Calculated properties

low-density a-InGaZnO₄ (ρ = 5.24 g/cm³), O atom (bonded to 2 Ga and 1 Zn at 1.87 to 1.96 Å), pristine structure from quench run 8 | r2SCAN meta-GGA (remark: such values missed their lab check; a learned potential made the glass) | electric quadrupole coupling constant C_Q of the O-17 nucleus 4.52 MHz | electric field gradient asymmetry parameter 0.43